First-principles data

[DFT-r2SCAN] ordered Sn₀.₅Si₀.₅O₂(100) surface [P4̄2₁m], film 9.1 angstroms in thickness: electron affinity (EA) = 5.40 eV
[DFT-PBEsol] AlB2 [P6/mmm], (11-20) surface, 10.5 Å film: electronic DOS in a window of about ±0.2 eV centered on the Fermi energy = 0.168 states/eV per atom
[rVV10] ZnPbNP [P3m1]: electronic DOS in a window of about ±0.2 eV centered on the Fermi energy = 0.350 states/eV per atom, avg. Fermi velocity vF = 3.535 10⁵ m/s
[DFT-PBEsol] L12 Zr₃Al(111) surface, film 7.6 angstroms in thickness: E_vac − EF = 4.09 eV
[DFT-PBEsol] Ta2VC3 [C2/m], Ti substituting for Ta, 1 in 10: substitutional energy = -0.80 eV
[DFT-HSE06] ScAlN2 [P3m1], Se substituting for N (site 2 of 6), 1 in 18: calculated max. energy gap near EF = 3.478 eV, calculated E_LUMO − E_HOMO = 0.234 eV, net spin magnetisation per cell = 1 μB, maximum local spin moment = 0.141 μB
[GLLB-SC] GaP [R-3m], (11-20) surface, 7.8 Å film: calculated bandgap energy = 1.86 eV [expt.: bulk GaP (zincblende, F-43m): band gap 2.25 eV (indirect)]
[DFT (LDA)] ordered Sb₂S₀.₅SeTe₁.₅ [Cm] (remark: doubtful: it includes the strain energy of another functional's geometry): formation enthalpy = -0.20 eV per atom
[DFT-PBE] CdS, (112̄0) thin film, with a thickness of about 8 Å: electron affinity (EA) = 4.28 eV
[HSE06@PBE] HYO₂ [Pmn2₁]: calculated bandgap energy = 6.41 eV
[SCAN] Ga₃Al₃N₅P [P3m1], neutral native Al interstitial (Alᵢ), supercell size: 36 atoms, reference: pure elements (remark: doubtful: it includes the strain energy of another functional's geometry): formation enthalpy = 3.61 eV
[DFT-r2SCAN] NiCuAl₃(112̄0) surface [P3̄m1], film 6.1 angstroms in thickness: surface energy per unit area = 1.55 J m-2